| crystal | case | theory | remark | result |
|---|---|---|---|---|
| amorphous Ga2O3 | 14 O atoms (those within 4 Å of the defect) at an O vacancy (charge 0; the missing O was bonded to 3 Ga; nearest metals Ga at 1.6 Å, Ga at 1.7 Å, Ga at 1.8 Å, Ga at 3.2 Å and Ga at 3.4 Å) | DFT (r2SCAN) | not checked against measurements; a learned potential made the glass | average defect-induced change in the initial-state O 1s binding energy of the same atoms -0.01 eV |
| Ga-Zn-O in the amorphous phase (Ga:Zn at. ratio 5:1) | 14 O atoms (those within 4 Å of the defect) at an O vacancy with one H 2.2 Å away (charge -1; as H on metal; the missing O was bonded to 2 Ga and 1 Zn; the metals nearest to the vacant site are Ga at 1.4 Å, Ga at 1.6 Å, Zn at 2.4 Å, Ga at 2.7 Å and Zn at 3.1 Å) | DFT (r2SCAN) | not checked against measurements; a learned potential made the glass; metals trap two of the electrons; without the cell's charged background, about 0.2 eV higher per unit of positive charge | average defect-induced change in the initial-state O 1s binding energy of the same atoms -0.15 eV |
| HfO2/SiO2 on Si0.5Ge0.5(001) pseudomorphically strained to Si | model's 22 O atoms bonded to two Si in the amorphous SiO2 on the channel's lower face in a stack | PBEsol on HSE06 geometries | atoms' shifts narrowly missed their lab check; one small model of the interface; the alloy is an ordered stand-in; includes this model's interface dipole | average initial-state O 1s BE shift vs. the mean BE inside a-SiO2 on the channel's top face 0.03 eV; minimum O 1s core-level binding-energy shift (initial-state approximation, referenced to the mean inside the amorphous SiO2 layer on the upper face of the channel) -0.61 eV; upper end of the range of initial-state oxygen 1s XPS shifts from the mean peak position inside the amorphous SiO2 covering the channel's top face 0.70 eV |
| amorphous oxide with a metal composition of In:Ga:Zn = 1:3:2 | 12 non-hydroxyl O atoms (those within 4 Å of the defect) at interstitial H (charge -1; as a hydroxyl; nearest metals Zn at 2.4 Å, Ga at 2.4 Å, In at 2.7 Å, Zn at 2.8 Å and Zn at 2.8 Å) | DFT (r2SCAN) | not checked against measurements; a learned potential made the glass; metals trap two of the electrons, and in HSE06 such forms are almost never as stable as charge +1; without the cell's charged background, about 0.2 eV higher per unit of positive charge | average defect-induced change in the initial-state O 1s binding energy of the same atoms -0.04 eV |
| In-Zn-O in the amorphous phase (In:Zn at. ratio 1:2) | 11 non-hydroxyl O atoms (those within 4 Å of the defect) at interstitial H (charge -1; as a hydroxyl; nearest metals Zn at 2.2 Å, Zn at 2.5 Å, Zn at 2.6 Å, In at 2.8 Å and In at 2.9 Å) | DFT (r2SCAN) | not checked against measurements; a learned potential made the glass; it may ionize in a larger cell; metals trap two of the electrons, and in HSE06 such forms are almost never as stable as charge +1; without the cell's charged background, about 0.2 eV higher per unit of positive charge | average defect-induced change in the initial-state O 1s binding energy of the same atoms -0.10 eV |
| In-Zn-O in the amorphous phase (In:Zn at. ratio 1:5) | 12 O atoms (those within 4 Å of the defect) at an O vacancy holding one H (charge +1; as H on metal; the missing O was bonded to 2 In and 2 Zn; nearest metals Zn at 1.9 Å, In at 2.2 Å, In at 2.4 Å, Zn at 2.7 Å and Zn at 3.6 Å) | DFT (r2SCAN) | not checked against measurements; a learned potential made the glass; without the cell's charged background, about 0.2 eV higher per unit of positive charge | average defect-induced change in the initial-state O 1s binding energy of the same atoms 0.09 eV |
| In-Ga-O in the amorphous phase (In:Ga at. ratio 1:2) | 13 O atoms (those within 4 Å of the defect) at an O vacancy holding one H (charge +1; as H on metal; the missing O was bonded to 1 In and 2 Ga; nearest metals Ga at 1.7 Å, In at 2.0 Å, Ga at 2.6 Å, Ga at 3.3 Å and In at 3.4 Å) | DFT (r2SCAN) | not checked against measurements; a learned potential made the glass; without the cell's charged background, about 0.2 eV higher per unit of positive charge | average defect-induced change in the initial-state O 1s binding energy of the same atoms 0.12 eV |
| In-Zn-O in the amorphous phase (In:Zn at. ratio 1:1) | 10 non-hydroxyl O atoms (those within 4 Å of the defect) at interstitial H (charge -1; as a hydroxyl; nearest metals In at 2.2 Å, Zn at 2.3 Å, Zn at 2.3 Å, Zn at 2.5 Å and Zn at 2.8 Å) | DFT (r2SCAN) | not checked against measurements; a learned potential made the glass; it may ionize in a larger cell; metals trap two of the electrons, and in HSE06 such forms are almost never as stable as charge +1; without the cell's charged background, about 0.2 eV higher per unit of positive charge | average defect-induced change in the initial-state O 1s binding energy of the same atoms -0.05 eV |
| amorphous oxide with a metal composition of In:Ga:Zn = 2:1:3 | 11 O atoms (those within 4 Å of the defect) at an O vacancy (charge +2; the missing O was bonded to 1 Ga and 2 Zn; nearest metals Zn at 2.0 Å, Ga at 2.4 Å, Zn at 2.7 Å, Zn at 2.8 Å and Ga at 3.3 Å) | DFT (r2SCAN) | not checked against measurements; a learned potential made the glass; includes a lasting rearrangement of the glass; without the cell's charged background, about 0.2 eV higher per unit of positive charge | average defect-induced change in the initial-state O 1s binding energy of the same atoms 0.23 eV |
| amorphous oxide with a metal composition of In:Ga:Zn = 3:1:1 | 11 O atoms (those within 4 Å of the defect) at an O vacancy (charge +2; the missing O was bonded to 3 In; nearest metals In at 2.2 Å, In at 2.5 Å, In at 3.1 Å, Ga at 3.5 Å and In at 3.5 Å) | DFT (r2SCAN) | not checked against measurements; a learned potential made the glass; without the cell's charged background, about 0.2 eV higher per unit of positive charge | average defect-induced change in the initial-state O 1s binding energy of the same atoms 0.26 eV |
| amorphous oxide with a metal composition of In:Ga:Zn = 3:2:1 | 11 non-hydroxyl O atoms (those within 4 Å of the defect) at interstitial H (charge -1; as a hydroxyl; nearest metals Zn at 2.4 Å, Zn at 2.6 Å, Ga at 2.7 Å, In at 2.7 Å and In at 3.0 Å) | DFT (r2SCAN) | not checked against measurements; a learned potential made the glass; metals trap two of the electrons, and in HSE06 such forms are almost never as stable as charge +1; includes a lasting rearrangement of the glass; without the cell's charged background, about 0.2 eV higher per unit of positive charge | average defect-induced change in the initial-state O 1s binding energy of the same atoms -0.24 eV |
| amorphous oxide with a metal composition of In:Ga:Zn = 10:1:1 | 12 O atoms (those within 4 Å of the defect) at interstitial H (charge -1; as H on metal; nearest metals Zn at 1.8 Å, In at 1.9 Å, In at 2.9 Å, In at 3.3 Å and In at 3.4 Å) | DFT (r2SCAN) | not checked against measurements; a learned potential made the glass; the structure isn't a minimum in HSE06; usually not the lowest form at this charge; without the cell's charged background, about 0.2 eV higher per unit of positive charge | average defect-induced change in the initial-state O 1s binding energy of the same atoms -0.12 eV |